Calculations on an O atom (bonded to 2 In and 2 Zn; 3.90 Å from the defect) at interstitial H (charge +1; as a hydroxyl; nearest metals Zn at 2.5 Å, Zn at 2.5 Å, In at 2.8 Å, In at 2.8 Å and Ga at 2.9 Å) in amorphous InGaZnO4 of low density (5.24 g/cm³) with LAK on r2SCAN geometries (remark: such values missed their lab check; a learned potential made the glass; includes a lasting rearrangement of the glass; the sign means little, as η is near 1) yield a NQCC C_Q for ¹⁷O of 1.91 MHz.
With r²SCAN, we obtain for an O atom (bonded to 1 In and 3 Zn; 3.64 Å from the defect) at interstitial H (charge +1; as a hydroxyl; nearest metals Zn at 2.3 Å, Zn at 2.4 Å, Zn at 2.4 Å, Zn at 2.5 Å and Zn at 2.9 Å) in a-InZnO (In:Zn = 1:5) (remark: such values missed their lab check; a learned potential made the glass; includes a lasting rearrangement of the glass) a NQCC C_Q for ¹⁷O of 1.65 MHz and an EFG asymmetry parameter η of 0.79.
With LAK on r2SCAN geometries, we obtain for an O atom (bonded to 5 In; 2.99 Å from the defect) at interstitial H (charge +1; as a hydroxyl; nearest metals In at 2.4 Å, In at 2.6 Å, In at 2.7 Å, In at 2.7 Å and Ga at 2.9 Å) in a-InGaO (In:Ga = 2:1) (remark: such values missed their lab check; a learned potential made the glass) a NQCC C_Q for ¹⁷O of -2.02 MHz.
With HSE06 on r2SCAN geometries, we obtain for an O atom (bonded to 1 In and 2 Ga; 3.27 Å from the defect) at an O vacancy (charge +2; the missing O was bonded to 3 In and 1 Ga; nearest metals In at 2.4 Å, In at 2.4 Å, In at 2.7 Å, Ga at 3.0 Å and Ga at 3.5 Å) in a-InGaO (In:Ga = 3:1) (remark: such values missed their lab check; a learned potential made the glass; includes a lasting rearrangement of the glass) a NQCC C_Q for ¹⁷O of 6.23 MHz.